α-cristobalite SiO₂(101) with a surface NH₂ density of 4.9 nm⁻², etch step (*O)3SiF + HF(g) → (*O)2SiF2 + *OH (HF breaking the Si-O back bond, with a neighbouring group of the surface as the proton's relay), lateral cell size: 1.63 nm² / r2SCAN+rVV10 (remark: the surface is metastable, as it has a lower form) / zero-point correction to the activation barrier (from the adsorbed state): -0.05 eV / zero-point correction to the transition-state energy (relative to the separated reactants): 0.03 eV / zero-point correction to the adsorption energy before reaction: 0.08 eV / zero-point correction to the reaction energy (from the separated reactants to the product): 0.07 eV
clean monoclinic ZrO₂(1̄11) surface, S atom (bonded to H and C, and to Zr of the surface; donating an H bond to O) of intact adsorbed MeSH, surface coverage 0.75 nm⁻² / PBEsol ΔSCF on r2SCAN+rVV10 geometries (remark: its lab check passed, but had no case like this; at best metastable, as a reacted form is lower) / core-level S 2p3/2 binding energy (from the vacuum level of the adsorbate-free surface, calibrated to one measured line): 168.56 eV
(0001) surface of β-Si₃N₄ bearing 6.0 NH₂ and 6.0 NH per square nanometer, band of the bend of NH bonded to two Si (the 3rd highest in wavenumber of 4 such; one mode per cell) at the reacting site after the step N-H* + SiCl4 → N-SiCl3* + HCl, slab model with a cell area of 1.5 nm² / r2SCAN+rVV10 (remark: not checked against measurements; the product may have lower forms) / infrared intensity (per cell, field normal to the surface): 9.9 km/mol
surface step AlH₃(N(CH₃)₃)* → N(CH₃)₃* + AlH₃* on I-precovered Mo(110) (5.3 I per nm²), periodic surface cell of 1.12 square nanometres / harmonic transition-state theory on r2SCAN+rVV10//rev-vdW-DF2 (remark: the same calculation in rev-vdW-DF2 missed its lab check on clean surfaces' barriers; it may split as it lands; the layer rearranges into a higher form than its reference, and a lower one may exist; no saddle, and the path may rise further; may be too fast, as any rise to the separated fragments isn't counted) / log10 of the forward rate constant in s⁻¹ (200 °C): -3.6 / log10 of the forward rate constant in s⁻¹ (300 °C): -0.5 / log10 of the forward rate constant in s⁻¹ (400 °C): 1.8